DFT results

formula  symmetry  theory  result
hexagonal titanium disulphide  P63mc  r²SCAN+rVV10  ab-plane hole mass 0.17 m_e; m_h* along c 4.5 m_e
orthorhombic Rb3Br2Cl  Immm  r²SCAN+rVV10  effective mass of holes in the b direction 2.2 m_e; hole eff. mass (a direction) 3.9 m_e; m_h* along c 7.7 m_e